Calculated properties

Lu₄O₃S₃ [#6] was studied in DFT (PBEsol), where its electron band mass equals 0.71 m_0.